Simulation summary

Calculations on Sn6In2CuAu (space group C2) with PET-OMat-S (machine-learned potential) yield a formation energy from the elements of -0.06 eV/atom.